Calculated properties

| compound | case | theory | remark | result |
|---|---|---|---|---|
| gaseous GaMe3(NHMe2) | - | PBE0-D3(BJ) | - | magnitude of the dipole moment 4.20 D; HOMO level -6.71 eV; theoretical HOMO-LUMO energy gap 6.25 eV; zero point energy 532.0 kJ/mol; standard molar entropy at 298 K 465 J/(mol K); calculated harmonic wavenumber of the strongest IR absorption band 3032 cm⁻¹ |
| aqueous [MoO3(C2H3O2)(C2H4O2)]⁻ | octahedral, singlet, ligand bound by 3 carboxyl O, protonated at carboxyl O; ligand, in any protonation state: acetate | B3LYP-D4/C-PCM with 12 explicit outer waters | - | average distance from molybdenum to the coordinated carboxyl oxygen 2.305 Å; mean Mo=O distance 1.738 Å; number of hydrogen bonds accepted from the solute by outer-shell water molecules 0.00; number of hydrogen bonds donated to the solute by outer-shell water molecules 7 |
| product complex of the gas-phase ligand exchange Ru(C2H5)Cp(CO)2 + AlCl3 → RuCpCl(CO)2 + Al(C2H5)Cl2 | singlet state | ωB97X-D3(BJ) | - | S − ΣS(free reactants) at 298 K, 1 bar -167.1 J/(mol K); sum of Hirshfeld atomic charges Σq over the fragment from reactant 1 0.31 e |
| adsorbed MoF6 on hydroxylated bixbyite-type Y2O3(111), 3.1 bridging OH/nm² | adsorbed without dissociation, 0.52/nm² | rev-vdW-DF2//r2SCAN+rVV10 | not checked against measurements; a bond of the surface opens | E_ad (negative values indicate attraction to the surface) -3.40 eV |